perovskite CuSeO3 in No. 62 by a test of r²SCAN's magnetic order (no splitting calculated) -> average altermagnetic splitting ⟨ΔE⟩ from HSE06 0.000 eV
namansilite (MnNaSi2O6) by a test of r²SCAN's magnetic order (no splitting calculated) -> average altermagnetic splitting ⟨ΔE⟩ from HSE06 0.000 eV
MnRbCl3 in No. 62 by a study of an altermagnet's splitting in HSE06 (with r²SCAN+U+rVV10's k-mesh correction) -> average altermagnetic splitting ⟨ΔE⟩ from HSE06 0.004 eV
IrKBr2F4 in No. 15 by a test of r²SCAN's magnetic order (no splitting calculated) -> average altermagnetic splitting ⟨ΔE⟩ from HSE06 0.000 eV